Calculated properties

Crystal, Symmetry, System, Theory, Result
CaGa2As2, R-3m, at 300 K, r2SCAN, median mean free path of heat carriers 31 nm; median group speed of heat-conducting phonon modes 2.3 km/s; thermal-conductivity-weighted median phonon lifetime 12 ps
Cu2HgSiSe2S2, C2, -, r2SCAN, elastic stiffness C11 108 GPa; elastic stiffness C12 61.8 GPa; elastic stiffness C13 47.6 GPa; elastic stiffness C22 98.7 GPa; elastic stiffness C23 62.5 GPa; elastic stiffness C33 107 GPa